Formula; Symmetry; Case; Theory; Remark; Result
Ge2Sb4SeTe7; Cm, monoclinic; -2.4% uniaxial strain along [010], other dimensions held; rVV10; -; "E(ε) − E(0) 4.509 meV per atom; σ_uniaxial (tensile > 0) -1.925 GPa"
InGa5N6; R3; +1.6% biaxial strain in the (11-20) plane, other dimensions held; PET-OMat-S (machine-learned potential); -; "E(ε) − E(0) 7.346 meV per atom; average in-plane stress (tensile positive) 5.683 GPa"
Pb2OFCl; Cmme, orthorhombic; +2.4% biaxial strain in the (001) plane; MACE-MPA-0 (machine-learned potential); -; "E(ε) − E(0) 4.664 meV per atom; average in-plane stress (tensile positive) 1.329 GPa"
willemite-II Si3N4; I-43d, cubic; -1.5% biaxial strain in the (001) plane, other dimensions held; DFT-PBEsol; -; "E(ε) − E(0) 7.941 meV per atom; average in-plane stress (tensile positive) -9.045 GPa"
CaCdC2O6; R-3, rhombohedral; +1.5% biaxial strain in the (10-10) plane, other dimensions held; PET-OMat-S (machine-learned potential); -; "E(ε) − E(0) 2.858 meV per atom; average in-plane stress (tensile positive) 2.379 GPa"
Sr2SnS4; Ama2; +2% uniaxial strain along [100], other dimensions held; PET-OMAD-S (machine-learned potential); -; "E(ε) − E(0) 1.619 meV per atom; σ_uniaxial (tensile > 0) 0.962 GPa"
Cd2Hg2STe3; Pm, monoclinic; -1.2% biaxial strain in the (100) plane; PW91; -; "E(ε) − E(0) 1.086 meV per atom; average in-plane stress (tensile positive) -0.452 GPa"
rock-salt NaBr; Fm-3m, cubic; +4.5% biaxial strain in the (001) plane; PW91; -; "E(ε) − E(0) 11.03 meV per atom; average in-plane stress (tensile positive) 1.479 GPa"
cinnabar HgTe; -; +1.5% biaxial strain in the (0001) plane; PET-MAD-S 1.6 (machine-learned potential); -; "E(ε) − E(0) 0.772 meV per atom; average in-plane stress (tensile positive) 0.257 GPa"
YAl3O6; R3, rhombohedral; -3.6% uniaxial strain along [0001], other dimensions held; DFT (LDA); -; "E(ε) − E(0) 13.28 meV per atom; σ_uniaxial (tensile > 0) -13.09 GPa"
AgAl; R-3m, rhombohedral; +1.2% biaxial strain in the (0001) plane; EAM (force field); doubtful: it relaxed to a cell whose proportions differ from the given one's by over 8%; "E(ε) − E(0) 2.394 meV per atom; average in-plane stress (tensile positive) 1.837 GPa"
trigonal Se; P3221; -2% uniaxial strain along [0001]; MACE-MPA-0+D3(BJ) (machine-learned potential); doubtful: it relaxed to a cell whose proportions differ from the given one's by over 8%; "E(ε) − E(0) 1.113 meV per atom; σ_uniaxial (tensile > 0) -0.619 GPa"
V4Zn5; I4/mmm; +0.8% biaxial strain in the (001) plane; MACE-MPA-0 (machine-learned potential); -; "E(ε) − E(0) 0.593 meV per atom; average in-plane stress (tensile positive) 0.854 GPa"
Ga4PN3; P-43m; -1% biaxial strain in the (111) plane; DFT-PBEsol; -; "E(ε) − E(0) 2.808 meV per atom; average in-plane stress (tensile positive) -3.370 GPa"
HfWCoSi2; I-4m2, tetragonal; -1.5% biaxial strain in the (001) plane; PET-OMat-S (machine-learned potential); -; "E(ε) − E(0) 4.810 meV per atom; average in-plane stress (tensile positive) -3.572 GPa"
Rb4GaVF12; P-3m1, trigonal; +3% uniaxial strain along [0001]; DFT-PBEsol; -; "E(ε) − E(0) 0.506 meV per atom; σ_uniaxial (tensile > 0) 0.329 GPa"